diamond cubic Si (Fd-3m), Pt on Si's site next to interstitial H, charge -1, C1 but nearly Cs symmetry by r2SCAN (remark: the ground state's spin is unsure) -> bond length H-Pt (at the defect, 64-site cell, one k-point) 1.612 Å, net spin moment 0 μB
the fcc Ir(111) / 2 atomic planes of hcp Ru(0001) / fcc Ir(111) junction, listed from the bottom up, strained by up to 0.4%, close-packed rows parallel, the two leads aligned by RPBE (remark: the same calculation in r2SCAN missed its lab check; an idealized interface) -> work of adhesion (between the Ru and the upper Ir) 4.64 J/m²
amorphous InGaZnO4 (cooled at 270 K/ps), O atom (bonded to 1 In, 1 Ga and 2 Zn; 2.74 Å from the defect) at interstitial H (charge +1; as a hydroxyl; nearest metals In at 2.4 Å, In at 2.6 Å, Zn at 2.8 Å, Zn at 2.8 Å and Ga at 2.8 Å) by r2SCAN (remark: such values missed their lab check; a learned potential made the glass) -> quadrupole coupling C_Q of ¹⁷O -2.45 MHz, field-gradient asymmetry η 0.23
gaseous Zr(NCO)4, name: tetrakis(isocyanato)zirconium by r²SCAN-D4//ωB97X-D3(BJ) (remark: not checked against measurements) -> vertical ionization energy 10.11 eV, adiabatic ionization energy 10.23 eV, vertical electron affinity 1.11 eV, adiabatic electron affinity 1.62 eV, anion vertical detachment energy 2.37 eV
SiClI₃(ads) on CoSi(100) with Co/Si termination by rev-vdW-DF2 (remark: this method missed its lab check on binding energies; an adsorbate has partly split) -> harmonic free energy of adsorption at 10 Pa (200 °C) -1.56 eV, harmonic free energy of adsorption at 10 Pa (300 °C) -1.29 eV, harmonic free energy of adsorption at 10 Pa (400 °C) -1.02 eV
gaseous PtMe2, name: dimethylplatinum by binary-encounter-Bethe (BEB) theory on Hartree-Fock orbitals with an ωB97M-V threshold (remark: not checked against measurements; Hartree-Fock's electronic state may differ from DFT's) -> peak total electron-impact ionization cross section 12.9 Å², electron energy at the peak of the ionization cross section 73 eV
layered hexagonal (held flat) Al0.75Sc0.25N with Ga on 25% of the cation sites, stress-free, one quasi-random Al24Sc12Ga12N48 cell by r²SCAN+rVV10 (remark: not checked against measurements) -> energy relative to the wurtzite phase 186.2 meV per formula unit
a-HfO₂ between two TiN(001) contacts (5.2 extra O/nm²), added Mg atom (bonded to 5 O at 1.91 to 2.08 Å; 3.1 Å into the amorphous HfO2 from the electrode's outer plane) at Mg on Hf's site (3.1 Å into the amorphous HfO2 from the electrode's outer plane) in a stack by r2SCAN (remark: one small model of the interface; the stack has a lower, rebuilt form) -> Bader charge of Mg (ground state) 1.77 e, gain of electrons on the atom with a core hole (in the bands within about 1 eV of the Fermi level) 0.00